Simulation summary

Formula  Space group  Functional  Result
Y[B(OH)4](SO4)·2H2O  P-1  r2SCAN+rVV10  average Y Bader charge 2.38 e; average H Bader charge 0.64 e; average B Bader charge 2.44 e; average S Bader charge 4.12 e; average O Bader charge -1.40 e
La3Y2ScTe6  C2/m  r2SCAN+rVV10  average La Bader charge 1.43 e; average Y Bader charge 1.66 e; average Sc Bader charge 1.54 e; average Te Bader charge -1.53 e
YScIr  Pnma  DFT (r2SCAN)  average Y Bader charge 1.59 e; average Sc Bader charge 1.42 e; average Ir Bader charge -3.00 e
intermetallic Sc₃CuAu₂  P4/mmm  DFT (r2SCAN)  average Sc Bader charge 1.60 e; average Cu Bader charge -1.45 e; average Au Bader charge -1.68 e
potassium copper zirconium fluoride (KCuZrF₇)  Cmcm  r2SCAN+U  average K Bader charge 0.92 e; average Cu Bader charge 1.46 e; average Zr Bader charge 2.88 e; average F Bader charge -0.75 e
intermetallic Sr₂Mg₁₇  P6₃/mmc  DFT (r2SCAN)  average Sr Bader charge 1.28 e
intermetallic Cu₃ZnGa  Cmcm  DFT (r2SCAN)  average Cu Bader charge -0.12 e; average Zn Bader charge 0.19 e; average Ga Bader charge 0.16 e
strontium manganese arsenide (Sr₂MnAs₂)  Cmc2₁  r2SCAN+rVV10  average Sr Bader charge 1.40 e; average Mn Bader charge 0.74 e; average As Bader charge -1.77 e
nickel palladium germanide (Ni₁₅PdGe₄)  P4/mmm  DFT (r2SCAN)  average Ni Bader charge -0.03 e; average Pd Bader charge -0.37 e; average Ge Bader charge 0.21 e
potassium copper neptunium chloride (KCuNpCl₆)  P3̄1c  r2SCAN+U+rVV10  average K Bader charge 0.87 e; average Cu Bader charge 0.70 e; average Np Bader charge 2.33 e; average Cl Bader charge -0.65 e
manganese iron zinc nitride (Mn₄FeZnN₂)  P6̄m2  DFT (r2SCAN)  average Mn Bader charge 0.86 e; average Fe Bader charge -0.15 e; average Zn Bader charge -0.26 e; average N Bader charge -1.51 e
cerium cobalt titanium sulfide (Ce₂CoTiS₅)  Cmc2₁  DFT (r2SCAN)  average Ce Bader charge 1.86 e; average Co Bader charge 0.64 e; average Ti Bader charge 1.64 e; average S Bader charge -1.20 e
δ-MoN  P6₃mc  DFT (r2SCAN)  average Mo Bader charge 1.48 e; average N Bader charge -1.48 e
Ta6NiRu  Pm-3  DFT (r2SCAN)  average Ta Bader charge 0.49 e; average Ni Bader charge -1.15 e; average Ru Bader charge -1.82 e
Ti₂ICl₅  Amm2  r2SCAN+U+rVV10  average Ti Bader charge 1.85 e; average I Bader charge -0.46 e; average Cl Bader charge -0.65 e
magnesium titanium oxide (MgTi₄O₈)  F4̄3m  r2SCAN+U  average Mg Bader charge 1.77 e; average Ti Bader charge 2.19 e; average O Bader charge -1.32 e